Mg2HfB6 (P6/mmm) was studied in r2SCAN+rVV10, where its net magnetization equals 0.00 Bohr magnetons per atom. Within r2SCAN meta-GGA, orthorhombic magnesium niobium boride (MgNbB₄) (Immm, No. 71) is found to have a net magnetization of 0.00 Bohr magnetons per atom. orthorhombic cesium barium antimonide (CsBaSb) (Pnma, No. 62) was studied in r2SCAN+rVV10, where its net magnetization equals 0.00 Bohr magnetons per atom. Within r2SCAN meta-GGA, hexagonal K₃LuSi₂O₇ (P6₃/mmc, No. 194) is found to have a net magnetization of 0.00 Bohr magnetons per atom. orthorhombic BaSrTiGeO₆ (Pmmm, No. 47) was studied in r2SCAN+rVV10, where its net magnetization equals 0.00 Bohr magnetons per atom. Pd2AgH2 (I4/mmm) was studied in r2SCAN meta-GGA, where its net magnetization equals 0.00 Bohr magnetons per atom. triclinic yttrium iridium boride (Y₄Ir₄B₇) (P1, No. 1) was studied in r2SCAN meta-GGA, where its net magnetization equals 0.00 Bohr magnetons per atom. Within r2SCAN meta-GGA, rhombohedral CsOH (R3m, No. 160) is found to have a net magnetization of 0.00 Bohr magnetons per atom. CaCu5-type LaNi5 (P6/mmm) was studied in DFT (PBEsol) (remark: the magnetic order is undecided), where its net magnetization equals 0.21 Bohr magnetons per atom. cubic magnesium silver arsenide (MgAgAs) (F4̄3m, No. 216) was studied in r2SCAN+rVV10, where its net magnetization equals 0.00 Bohr magnetons per atom. LuPdGa (Pnma) was studied in r2SCAN meta-GGA, where its net magnetization equals 0.00 Bohr magnetons per atom. hexagonal SrPd₂Al₃ intermetallic (P6/mmm, No. 191) was studied in r2SCAN meta-GGA, where its net magnetization equals 0.00 Bohr magnetons per atom.